First-principles data

HSE06 ΔSCF on r2SCAN geometries run on zinc blende indium phosphide (space group F-43m), Be(In)–Se(P) center, charge 0, atom: Be with 3 P at 2.21 Å and 1 Se at 2.47 Å, part of the defect (remark: such values missed their lab check, which had only other elements; one k-point can split like atoms by about 0.3 eV) finished: Be 1s core-level binding energy shift relative to substitutional Be on the In site in charge state -1 = 0.67 eV
PBEsol ΔSCF on r2SCAN+rVV10 geometries run on clean Si-Co-Si trilayer-terminated CoSi2(111), Cl atom (bonded to Si and Co of the surface; one of 2 alike) of intact adsorbed SnCl4, surface coverage 0.91 nm⁻² (remark: not checked against measurements; partly dissociated, with a bond stretched by over 18%; at best metastable, as a reacted form is lower) finished: Cl 2p3/2 BE shift (after adding the work function of the surface without adsorbates, reference: Cl attached to Sn in SnCl4 vapor) = -2.16 eV
rev-vdW-DF2//r2SCAN+rVV10 run on 2×1-reconstructed Si(100) surface with each dimer atom capped by a single hydrogen atom, reaction Si-H* + InCp → Si-In* + CpH (ligand exchange on a hydrogen-ended surface), lateral cell size 1.18 nm² (remark: not checked against measurements) finished: E_ads before reaction (negative = bound) = -0.33 eV, ΔE_rxn (separated reactants → separated products) = 0.69 eV, energy change on going from infinitely separated reactants to surface-bound products, before any desorb = 0.20 eV, desorption energy of the gaseous byproduct = 0.49 eV
r2SCAN+rVV10 run on (Sr, W)-codoped t-HfO2 (P42/nmc) with dopants on 6.25% and 6.25% of cation sites, respectively, stress-free, Hf28Sr2W2O64 SQS supercell, one configuration (remark: not checked against measurements; the tetragonal cell is distorted, and is tetragonal only on average) finished: shortest cell edge in the pseudocubic setting = 5.113 Å, length of the middle pseudocubic axis = 5.127 Å, max(apc, bpc, cpc) = 5.149 Å
r2SCAN+rVV10 run on vitreous HfAl2O5, one H2 molecule, at one cell's bottleneck, in a ring of 3 Al, 2 Hf and 5 O atoms, centred 1.59 Å from the nearest atom of the undisturbed glass, closest contact H to O 1.93 Å (remark: a learned potential made the glass; bonds of the glass change; for the intact gas, which may also react with the glass) finished: length of the jump through the saddle point = 3.0 Å, maximum displacement of any glass atom between the initial and final states of the hop = 0.3 Å, single-hop migration barrier from the shallower site (coarser settings) = 0.87 eV, energy barrier for that single jump from its lower-energy side at coarser settings = 1.12 eV
PBEsol run on Ir (space group Fm-3m), solute Mn on the (111) surface, unreconstructed, with the B step (close-packed, with a triangular microfacet), on the vicinal (332) surface with terraces 12.5 Å wide, one Mn per 8.1 Å of step, with Mn as an adatom on the terrace, in an hcp hollow finished: Mn site moment, m(Mn) = 3.8 μ_B
ωB97M-V/SMD//B3LYP-D4 run on aqueous-phase Zn–O bond scission by HCl in the Zn(OH)(H2O)2–OIn(OH)2(H2O) cluster model of In-, Ga-, Zn- or Sn-based oxides (IGZO, ITO, etc.), 1 M pre-complexed etchant, +3 explicit H2O, new metal-ligand bond forms first (remark: this method missed its lab check; includes the metal's uptake of water; the metal may hold too few waters; forms with a further bridge, which can be much lower, were left out) finished: ΔG of the reactant complex vs. separated reactants (25 °C) = -79.9 kJ/mol, Gibbs free energy of the first transition state (Zn-Cl bond formation) relative to the separated reactants at 25 °C = -65.5 kJ/mol, G(intermediate) − G(separated reactants) at 25 °C (bond intact, new non-aqua ligand on the metal) = -100.8 kJ/mol, Gibbs energy of the second transition state relative to the separated reactants, Zn–O forms and Zn–O breaks, 25 °C = -59.5 kJ/mol, free energy of the product complex with respect to the isolated reactants at 25 °C = -81.8 kJ/mol
PBEsol run on α-cristobalite SiO2(101) with a trimethylsiloxy grafting density of 2.4 nm⁻² and 2.4 OH groups per nm², band of the symmetric C-H stretch of CH3 bonded to Si (2 modes per cell) at the reacting site before the step O-H* + SiMe3(NMe2) → O-SiMe3* + HNMe2, A_cell = 1.6 nm² (remark: such values missed their lab check in r2SCAN+rVV10; one of several forms of this termination) finished: intensity-weighted centroid of the harmonic frequencies = 2949 cm-1
RPBE run on diffusion of the interstitial O along the coincidence interface of Si-terminated NiSi2(111) with Ta-terminated WC-type TaN(0001), lattices matched 7:12 by surface cells, in-plane rotation 10.9°, TaN lattice strained to fit by -1% and -1% (remark: the same calculation in r2SCAN missed its lab check; an idealized interface) finished: energy of the defect at the boundary minus that of the same defect in bulk NiSi2 = -1.87 eV
r2SCAN+rVV10 run on a shorted capacitor of polar (Pca21) ZrO2 (001) between Mo(110) electrodes, 8 cation planes thick, bcc Mo strained to fit the film, abrupt single-domain model, polarization counted from cubic fluorite, with 1/2 O added for each outermost cation at its top interface, polarized away from the top interface (remark: not checked against measurements) finished: n-type Schottky barrier shift at the top interface with respect to the stoichiometric case = -0.14 eV
HSE06 run on A-type lanthana, Co(La) defect, charge +2, spin 3, about Cs symmetry, nucleus: O with 1 Co at 1.79 Å and 3 La at 2.60 to 2.77 Å, 1.79 Å from the atom with the most spin, mean of 2 alike (remark: a lower, rearranged state exists) finished: isotropic ¹⁷O HFCC = -12.4 MHz, anisotropic part b of the ¹⁷O hyperfine interaction (A∥ = a_iso + 2b) = 2.13 MHz, oxygen-17 quadrupole coupling constant (QCC) = 2.40 MHz, electric field gradient asymmetry parameter = 0.48, Voronoi spin population of the atom = 0.473 electrons, s-projected spin magnetization within the atom's PAW sphere = 0.012 electrons
r2SCAN+rVV10 run on P21/c monoclinic phase of Hf0.5Zr0.5O2 with Ba dopants at 3.12% of cation sites and charge-neutralizing O vacancies at 1.56% of sites, epitaxially strained to the (111) plane of the polar phase at -1% biaxial strain, in its own lowest-energy orientation, single Zr16Hf15BaO63 SQS (remark: the monoclinic phase is strongly distorted) finished: d_mean(Ba), bond length = 2.562 Å, d_mean(Zr), bond length = 2.130 Å